Crystal  Symmetry  Case  Theory  Remark  Substitution energy [eV]
cubic Al1 Nb1 Ru2  Fm3̄m, No. 225  Cd substitutional on Al, 1/8 substitution  mBEEF  -  3.03
NbIr3  Pm-3m  Mo substituting for Ir, 1 in 24  LDA  doubtful: it includes the strain energy of another functional's geometry  0.91
V2Si2O7  Fd-3m  S substituting for O (next to 4 V), 1 in 28  SOGGA11  doubtful: it includes the strain energy of another functional's geometry  4.33
trigonal C2 Mo1 Ta2 V1  P3m1, No. 156  W substitutional on vanadium, 1/4 substitution  BLYP  doubtful: it includes the strain energy of another functional's geometry  0.49
tetragonal Al5 In1  P4/mmm, No. 123  Si substitutional on Al (site 1 of 3), 1/20 substitution  HSE06  doubtful  0.41
NiAs-type MgTe  -  Sr substitutional on Mg, 1/24 substitution  BLYP  doubtful: it includes the strain energy of another functional's geometry  -1.56
tetragonal ordered In₀.₈Al₀.₂Sb  I4̄, No. 82  Ti substitutional on Al, 1/4 substitution  vdW-DF2  doubtful: it includes the strain energy of another functional's geometry  0.87
α-TiAu  -  Mo substitutional on Au, 1/16 substitution  PBEsol  -  1.97